{"formula": "Mn5Si3-type Nb5Si3", "case": "isolated Ni solute atom", "xc": "PBEsol", "solution energy of Ni on the Si site [eV]": 0.07, "enthalpy of solution of Ni substituting for Si at the solubility limit [eV]": 0.79, "misfit volume of substitutional nickel on the silicon sublattice [Å^3]": -1.2}
{"formula": "CrMn2SbO6", "sg": "P2_1/c", "case": "(101) face", "xc": "r2SCAN+U", "H adsorption energy at an anion site [eV]": -1.17}
{"formula": "TiS3", "sg": "P2_1/m", "case": "scheme: MBD-FI, parts: layers", "xc": "HSE06+MBD-FI (on r2SCAN+rVV10's structures)", "E_exf (HSE06+MBD-FI) [meV Å⁻²]": 17.3}
{"formula": "GdNaO2", "sg": "I4_1/amd", "xc": "r2SCAN+U ΔSCF, scaled to measurement", "estimated energy of the first Ce³⁺ 4f–5d absorption band [eV]": 3.00}
{"formula": "YAgAl2", "sg": "R-3m", "case": "(0001) surface", "xc": "r2SCAN", "remark": "on the YAg2 side of (0001), O next to Y, H to Ag and Y", "ΔE‡_diss(H2O*, r²SCAN) [eV]": 0.71, "energy of the H2O dissociation transition state with the r2SCAN functional [eV]": -0.28, "EFS(H2O dissociation, adjacent fragments, r²SCAN) [eV]": -1.47}
{"formula": "CoY2", "sg": "C2/m", "xc": "r2SCAN", "largest atom-resolved magnetic moment [Bohr magnetons]": 1.31, "μ_0M_s [T]": 0.00, "magnitude of the spin polarization at the Fermi level [%]": 0.00, "E(lowest non-FM order) − E(FM) [meV per magnetic atom]": -34}
{"formula": "CoRaO3", "sg": "C2/m", "case": "(100) face", "xc": "RPBE", "DFT-RPBE adsorption energy E_ads of O [eV]": 2.37}
{"formula": "ZnYCsTe3", "sg": "Cmcm", "case": "(010) face", "xc": "r2SCAN+rVV10", "ionization potential [eV]": 2.9}
{"formula": "CrPSe4", "sg": "C2/m", "xc": "r2SCAN+rVV10", "barrier height for layer gliding [meV Å⁻²]": 4.54, "sliding energy barrier (higher value if there are two interlayer gaps) [meV Å⁻²]": 4.54}
{"formula": "U2La3O10", "sg": "C2/m", "case": "(010) face, on: cation", "xc": "r2SCAN", "energy of adsorption of OH at a metal or metalloid ion site [eV]": -1.41}
{"formula": "C4H6O5N6", "sg": "P2_1", "xc": "r2SCAN+rVV10", "shear elastic modulus [GPa]": 7, "modulus of elasticity [GPa]": 19}
{"formula": "RbGe3As3", "sg": "Pnma", "xc": "the study of doping limits (r2SCAN, against HSE06's band edges)", "n-type Fermi-level limit below EC [eV]": 0.55, "p-type doping limit above the VBM [eV]": 0.46, "larger of the n-type and p-type doping limits [eV]": 0.55}
{"formula": "Ni7Ta3", "sg": "P-1", "case": "(01-1) face", "xc": "RPBE", "remark": "on (01−1), next to Ni", "activation barrier Ea for dissociating gaseous CH4 on the surface, calculated with the RPBE functional [eV]": 0.775, "RPBE transition-state energy for CH4 dissociation [eV]": 0.77}
{"formula": "YNi2Si2", "sg": "I4/mmm", "case": "(104) surface, no spin", "xc": "r2SCAN", "specific surface energy [J/m^2]": 1.7}
{"formula": "SnHgCu2Se3S", "sg": "Cm", "xc": "r2SCAN", "shear elastic modulus [GPa]": 22, "modulus of elasticity [GPa]": 60}
{"formula": "Ce4AsS3", "sg": "I4/mmm", "xc": "r2SCAN+rVV10", "B0 [GPa]": 75}
{"formula": "Ag6SiO8S", "sg": "I4_1/amd", "xc": "r2SCANh", "total magnetic moment per atom [μB/atom]": 0.0}
{"formula": "Cu3Au-type Ir3Hf", "case": "(111) face", "xc": "PET-MAD, on structures that it relaxed and DFT didn't", "remark": "on (111), next to Hf and Ir", "dissociative adsorption barrier of gas-phase N2 (MLIP, on MLIP-relaxed structures) [eV]": 0.90, "activation energy for N2* dissociation (ML potential energies and geometries) [eV]": 1.85, "transition-state energy for N2 dissociation (MLIP energies and geometries) [eV]": 0.90, "MLIP energy of adjacent coadsorbed N2 fragments (MLIP-relaxed structures) [eV]": -0.16}
{"formula": "Y3InO6", "sg": "R-3", "xc": "r2SCAN", "shear elastic modulus [GPa]": 62, "modulus of elasticity [GPa]": 163}
{"formula": "In5Ba2P5", "sg": "Pnma", "xc": "r2SCAN+rVV10", "heat of formation [eV atom⁻¹]": -0.7}
{"formula": "Nb2Hf2C3", "sg": "R-3m", "xc": "r2SCAN", "D_calc [g/cm³]": 10.41, "decomposition energy (negative if stable) [meV per atom]": 9, "atomisation energy per atom [eV atom⁻¹]": 7.78, "DOS at EF [per eV per atom]": 0.24}
{"formula": "LaMg6Ga2", "sg": "P4/mmm", "xc": "r2SCAN", "shear elastic modulus [GPa]": 34, "modulus of elasticity [GPa]": 84}
{"formula": "hydrophilite (CaCl2)", "xc": "r2SCAN+U ΔSCF, scaled to measurement", "estimated energy of the first Ce³⁺ 4f–5d absorption band [eV]": 3.65}
{"formula": "ordered Ba0.25Sr0.75O", "sg": "Pm-3m", "xc": "HSE06", "total magnetic moment per atom [μB/atom]": 0.0}